Computed values

Task: estimate the PBEsol on HSE06 geometries result for Ga on Hf's site next to W on Hf's site in HfZrO4 (space group Pc) (polar orthorhombic phase, Hf and Zr in alternate (001) planes, charge -2, spin 3/2, about C1 symmetry, nucleus: O with 2 Zr at 2.11 to 2.23 Å, 1 W at 2.19 Å and 1 Hf at 2.26 Å, 2.19 Å from the atom with the most spin).
Answer: isotropic ¹⁷O hyperfine coupling a -2.82 MHz, axial ¹⁷O hyperfine coupling b (A∥ = a + 2b) 1.61 MHz, quadrupole coupling eQVzz/h of ¹⁷O -1.87 MHz and net spin on the atom (in its Voronoi cell) 0.087 electrons

Q: What does PBEsol on HSE06 geometries give for the point defect Sr_Hf in ferroelectric orthorhombic hafnia (charge -1, spin 1/2, about C1 symmetry, nucleus: O with 1 O at 2.07 Å and 4 Hf at 2.18 to 2.32 Å, 2.07 Å from the atom with the most spin) (remark: this charge is never the stable one; the electron may be partly the host's own)?
A: The isotropic ¹⁷O hyperfine coupling a is -52.7 MHz, the axial ¹⁷O hyperfine coupling b (A∥ = a + 2b) is -54.1 MHz, the quadrupole coupling eQVzz/h of ¹⁷O is -4.96 MHz and the net spin on the atom (in its Voronoi cell) is 0.340 electrons.

Q: What does r2SCAN on HSE06 geometries give for C on Al's site next to C on O's site in α-Al2O3 (space group R-3c) (charge 0, spin 1/2, about C1 symmetry, nucleus: O with 1 C at 1.37 Å and 3 Al at 2.00 to 2.16 Å, 2.36 Å from the atom with the most spin) (remark: in a test radical the isotropic part was over 25% off the all-electron value)?
A: The isotropic ¹⁷O hyperfine coupling a is -15.8 MHz and the axial ¹⁷O hyperfine coupling b (A∥ = a + 2b) is -6.43 MHz.

Q: What does PBEsol on HSE06 geometries give for O_i-Ti_Zr in monoclinic zirconium dioxide (space group No. 14) (charge -1, spin 1/2, about C1 symmetry, nucleus: O with 1 O at 2.04 Å and 3 Zr at 2.09 to 2.22 Å, 2.04 Å from the atom with the most spin) (remark: this charge is never the stable one)?
A: The isotropic ¹⁷O hyperfine coupling a is -34.5 MHz, the axial ¹⁷O hyperfine coupling b (A∥ = a + 2b) is -61.7 MHz, the quadrupole coupling eQVzz/h of ¹⁷O is -4.14 MHz and the net spin on the atom (in its Voronoi cell) is 0.385 electrons.

Task: estimate the r2SCAN on HSE06 geometries result for N_O-Al_Si in tetragonal hafnium orthosilicate (space group No. 141) (charge +3, spin 1/2, about C1 symmetry, nucleus: O with 1 N at 1.16 Å and 2 Hf at 2.41 to 2.64 Å, 1.16 Å from the atom with the most spin) (remark: in a test radical the isotropic part was over 25% off the all-electron value).
Answer: isotropic ¹⁷O hyperfine coupling a -20.1 MHz and axial ¹⁷O hyperfine coupling b (A∥ = a + 2b) -43.6 MHz

Q: What does r2SCAN on HSE06 geometries give for Sn_Si-Ga_Si in low quartz (silicon dioxide) (charge 0, spin 1/2, about C1 symmetry, nucleus: O with 1 Si at 1.59 Å and 1 Ga at 1.75 Å, 2.78 Å from the atom with the most spin) (remark: in a test radical the isotropic part was over 25% off the all-electron value)?
A: The isotropic ¹⁷O hyperfine coupling a is -3.18 MHz and the axial ¹⁷O hyperfine coupling b (A∥ = a + 2b) is -7.89 MHz.